Simulation summary

We ran HSE06 on r2SCAN+rVV10 geometries on an m-ZrO2 (100) slab in vacuum (P21/c, 6 cation layers) (2 NH3 adsorbed on each surface per 28 Å² cell) (remark: this method missed its lab check; sensitive to the arrangement of H; the k-mesh can miss a band edge) and found that its ionisation potential from the bulk valence band maximum averaged over the two faces is 5.14 eV.

We ran HSE06 on r2SCAN+rVV10 geometries on a slab model of the orthorhombic Pca21 Hf0.5Zr0.5O2 (010) surface (free-standing, 6 cation layers) (Ps along c, interleaved Hf and Zr atomic layers, double-sided HCl adsorption, 1 per side per 27 Å² cell) (remark: not checked against measurements; sensitive to the arrangement of H; the k-mesh can miss a band edge) and found that its ionization energy averaged over both surfaces is 8.45 eV, its E_vac − E_CBM averaged over both faces is 3.45 eV and its theoretical band gap (counting any surface states) is 5.00 eV.

When a free-standing (111) film of 5 cation layers cut from cubic P-43m HfO2 (at +1.5% biaxial strain, bare, held to its symmetry) is calculated with one-shot HSE06 on r2SCAN+rVV10 orbitals and geometries (remark: not checked against measurements; keeps its phase only while its symmetry is held; the k-mesh can miss a band edge), the ionization potential (IP) on the positive-polarization side is 7.63 eV, the ionization energy (IE) at the face with negative polarization charge is 7.58 eV, the electron affinity χ of the positively poled surface is 2.06 eV, the χ (P⁻ surface) is 2.02 eV and the theoretical band gap (counting any surface states) is 5.57 eV.